DFT results

r²SCAN-L run on Pt6Si3Ge (space group C2/m) (remark: doubtful: it includes the strain energy of another functional's geometry) finished: energy relative to the composition-weighted average of Pt₃Ge₂ and Pt₃Si₂ in their Cmcm forms = -6.602 meV per atom